First-principles data

| Crystal | Space group | System | Theory | Remark | Electron effective mass [mₑ] | observed |
|---|---|---|---|---|---|---|
| CdHgS2Se2Sn | C2 | - | GLLB-SC | - | 0.17 | - |
| CuInO8W2 | P2 | - | PBEsol | doubtful | 1.99 | - |
| ordered NaTa0.5Nb0.5O3 | R3 | - | PBE | - | 0.73 | - |
| AlN2P | - | sheet, -0.8% equibiaxial in-plane strain | PBE+D4 | - | 0.33 | - |
| cubic cesium lead bromide | Pm-3m | +1.6% [111] uniaxial strain | r2SCAN | doubtful: the result may have an error that comes from the set-up or the analysis | 0.23 | - |
| ordered PbZr0.5Ti0.5O3 | Fm-3m | - | AM05 | doubtful | 0.69 | - |
| Hf3S3Se5Sn | P3m1 | - | PBE+D3(BJ) | - | 0.50 | - |
| TiO2 | P42/nmc | at 16 GPa | GFN1-xTB (tight binding) | doubtful: it relaxed to a cell whose proportions differ from the given one's by over 8% | 2.71 | TiO2 (anatase, I41/amd) at ambient pressure: electron mass 1 m_e (approximate) |
| Al2PSb | P3m1 | -1.5% uniaxial strain along [11-20] | PBEsol+D3 | doubtful: the gap is so narrow that the bands may be inverted | 0.17 | - |
| ordered ZnS0.25Se0.5Te0.25 | Aem2 | - | GLLB-SC | - | 0.13 | - |
| Zn4S3O | Cm | -1.2% biaxial strain in the (010) plane | PBEsol | - | 0.17 | - |
| LaMgO4Sc | I4mm | - | r2SCAN | - | 0.65 | - |
| KSrCO3F | P-6m2 | -0.75% uniaxial strain along [0001] | PBEsol | - | 0.60 | - |
| germanium nitride | I-43d | - | PBEsol | - | 0.21 | - |
| Sr2HfTiO6 | Pmm2 | - | r2SCAN+rVV10 | - | 1.33 | - |
| SnGe2Si3N8 | C2 | - | WC | - | 0.32 | - |